Computed values

Compound; Space group; System; experiment; Functional; Remark; Result
Au4Cu3Mn2; C2/m; -; -; HISS; -; "DOS within ~0.2 eV of E_F 0.217 states/eV per atom; near-E_F spin polarization -6.42 %; maximum local spin moment 4.534 μ_B"
Cd4SSe2Te; P4/mmm; -; -; r2SCAN meta-GGA; -; DOS within ~0.2 eV of E_F 0.094 states/eV per atom
Na2N2F; C2/m; -; -; AM05; -; ΔH_f -1.25 eV/atom
Sr2Fe2CP2; C2/m; -; -; revTPSS; -; calculated band-gap energy 0.00 eV
As2HfPb2Zr3; P3m1; -; -; DFT (PBEsol); -; DOS within ~0.2 eV of E_F 0.741 states/eV per atom
Cd2Ga3Zn3; R32; -; -; optB88-vdW; doubtful; DOS within ~0.2 eV of E_F 0.342 states/eV per atom
AuPd6Pt; P4/mmm; -; -; PBEsol+DMFT; -; "largest long-lived d-shell local moment in the paramagnetic state 0.102 μ_B; largest instantaneous d-shell magnetic moment 0.740 μ_B; m*/m_band 1.146"
B2BaGeO6; R-3; -; -; SevenNet-l3i5 (machine-learned potential); -; volume 12.1 Å³/atom
GaNi2O6Sb; R3; -; -; r2SCAN meta-GGA; -; Debye characteristic temperature from elastic data 578.5 K
BePRb; P63/mmc; -; -; RS-DDH; -; calculated E_g^dir 1.794 eV
tetragonal O2Zr; -; strained +2.25% in shear between [100] and [001]; unstrained O2Zr (tetragonal, P42/nmc): band gap 5.8 eV; r2SCAN meta-GGA; -; calculated band-gap energy 4.57 eV
GaN2Ni4Zn; P-6m2; -; -; r2SCAN meta-GGA; -; DOS within ~0.2 eV of E_F 0.680 states/eV per atom
BiInSe2; R3m; +1.5% strain applied along the [1-100] axis; -; rVV10; -; "elastic strain energy 0.826 meV/atom; uniaxial tensile stress (negative in compression) 0.578 GPa"
Ag4WO5; I4/m; +1% biaxial strain in the (001) plane; -; DFT (PBEsol); -; volume 13.6 Å³/atom
GaMn2Zn5; Pbam; -; -; PET-OMat-S (machine-learned potential); -; ΔH_f -0.07 eV/atom
Ag8Cd; I4/mmm; -; -; BEEF-vdW; -; volume 18.9 Å³/atom
F6MoRa; R-3m; (11-20) in-plane biaxial strain of +1%; -; r2SCAN meta-GGA; -; volume 15.9 Å³/atom
BaMnSb2; P4/nmm; on the lattice of SrMnSb2; -; LAK; -; magnetization M 0.00 Bohr magnetons per atom
Ag5TaZn4; P4/mmm; -; -; r2SCAN meta-GGA; -; volume 15.9 Å³/atom
O3Sc2; Pbca; (100) in-plane biaxial strain of +1.2%; unstrained O3Sc2 (cubic, Ia-3): density 3.86 g/cm³ (293 K); HSE06 hybrid DFT; -; "a-axis lattice constant 5.278 Å; cell parameter along the b axis 5.618 Å; unit cell dimension c 15.65 Å; density ρ 3.949 g/cm^3; average distance from each atom to its closest neighbor 2.060 Å; shortest bond length from O to its first coordination sphere 2.053 Å"
3R delafossite CuO2Y; -; (10-10) in-plane biaxial strain of +1.2%; -; QSGW; -; calculated E_g^dir 5.651 eV
AsGa2O7PSr; R3; -; -; r2SCAN meta-GGA; -; volume 16.0 Å³/atom
ClCr2ISe2; Pmm2; -; -; DFT-LDA; -; magnetization M 1.00 Bohr magnetons per atom
AgBi2F8; C2/m; under 20 GPa pressure; -; r2SCAN meta-GGA; doubtful: the average over energy may be far from the value at the Fermi level itself, and can even change the other way; DOS within ~0.4 eV of E_F 0.271 states/eV per atom